Computed values

MgLaAuGe2 (space group #119) / r2SCAN-L / formation energy -0.6 eV per atom
ordered SrBr0.75Cl0.25I (space group #1) / rVV10 / formation energy -2.3 eV per atom
Mo2ReSSe5 (space group Cm) / HSE06+D3(BJ) / formation energy -0.6 eV per atom
Ti2NbC (space group #12) / r2SCAN meta-GGA / formation energy -0.5 eV per atom
Ta2NbC2 (space group #15) / HSE06 hybrid DFT (remark: doubtful: it includes the strain energy of another functional's geometry) / formation energy -0.7 eV per atom
Cu2CdSiSe2Te2 (space group #42) / WC (remark: doubtful: it includes the strain energy of another functional's geometry) / formation energy -0.2 eV per atom
SrAg2GaGe (space group #107) / r2SCAN+D3(BJ)-ATM / formation energy -0.4 eV per atom
VCoSi (space group #216) / DFT-LDA / formation energy -0.6 eV per atom
Ca2ZnH3O3F3 (space group #8) / WC (remark: doubtful: it includes the strain energy of another functional's geometry) / formation energy -2.3 eV per atom
AgGeSeS2 (space group C2/m) / optB88-vdW (remark: doubtful: it includes the strain energy of another functional's geometry) / formation energy -0.2 eV per atom
ordered In0.75Ga0.25P0.25Sb0.75 (space group #160) / HSE06 hybrid DFT / formation energy -0.2 eV per atom
HfZr3CN3 (space group #25) / r2SCAN meta-GGA / formation energy -1.8 eV per atom
Pr2AlNiO6 (space group #148) / DFT (PBEsol) / formation energy -2.8 eV per atom
MoAgNi2 (space group #119) / r2SCAN meta-GGA / formation energy 0.4 eV per atom
Zr2WGe2Si4 (space group #21) / HSE06 hybrid DFT (remark: doubtful: it includes the strain energy of another functional's geometry) / formation energy -0.4 eV per atom
ZnInGaSe3Te (space group #1) / WC / formation energy -0.5 eV per atom
SrCaMgPBi (space group #36) / DFT (PBEsol) / formation energy -0.9 eV per atom
CuIn2PSe2 (space group #119) / revTPSS / formation energy -0.3 eV per atom
Ba2ZnAs2 (space group Ibam) / MS1 / formation energy -1.0 eV per atom
ordered Ba0.5Ca0.5AuP (space group #164) / DFT-LDA (remark: doubtful: it includes the strain energy of another functional's geometry) / formation energy -0.9 eV per atom
CsYW2O8 (space group #164) / DFT (PBEsol) / formation energy -2.6 eV per atom
Zr2BTe (space group #194) / DFT (PBEsol) / formation energy -0.9 eV per atom
PbMgSnS3 (space group #44) / r2SCAN meta-GGA / formation energy -0.9 eV per atom
Mn2CoAl3 (space group P4/mmm) / r2SCAN meta-GGA / formation energy -0.4 eV per atom
La2Ag3Zn (space group Cm) / DFT (PBEsol) / formation energy -0.3 eV per atom
rh-diindium trioxide / MACE-MPA-0 (machine-learned potential) / formation energy -1.7 eV per atom; vs observed: formation enthalpy -925.92 kJ/mol (α, 298 K)
Hf2PtS6 (space group #164) / r2SCAN+D3(BJ) / formation energy -1.4 eV per atom
Zn3Ga2 (space group #164) / r2SCAN meta-GGA / formation energy 0.1 eV per atom
InBAl6N8 (space group #156) / DFT (PBEsol) / formation energy -1.1 eV per atom
LiIrS2 (space group #166) / WC / formation energy -0.7 eV per atom
Mg2Sc2Ag3 (space group #166) / r2SCAN meta-GGA / formation energy -0.2 eV per atom
MnPt7 (space group #225) / TPSS (remark: not the ground state; doubtful: it includes the strain energy of another functional's geometry) / formation energy -0.2 eV per atom